{"formula": "In2Ga2AsPSb2", "sg": "P2", "case": "1 + 1 superlattice", "xc": "SevenNet-0 (machine-learned potential)", "bulk modulus [GPa]": 44}
{"formula": "Bi2 O8 Sb1 V1", "sg": "I-4", "case": "m/n superlattice, m = 1, n = 1", "xc": "SevenNet-l3i5 (machine-learned potential)", "bulk modulus [GPa]": 119}
{"formula": "Al4 Gd1 In2 Y1", "sg": "P4/mmm", "case": "m/n superlattice, m = 1, n = 1", "xc": "PBEsol", "bulk modulus [GPa]": 72}
{"formula": "FePtNi", "sg": "P-6m2", "xc": "EAM (force field)", "bulk modulus [GPa]": 218}